MgZn7Se8 (F-43m), Cr-on-Zn substitution, an ordered alloy, on the 4b site with 4 Se neighbours at a mean 2.47 Å by DD-RSH-CAM -> closest chromium–selenium distance, charge state +1 2.43 Å, Cr dopant offset from the lattice site at q = +1 0.08 Å, closest chromium–selenium distance, charge state 0 2.52 Å, Cr dopant offset from the lattice site at q = 0 0.02 Å, closest chromium–selenium distance, charge state -1 2.57 Å, Cr dopant offset from the lattice site at q = -1 0.00 Å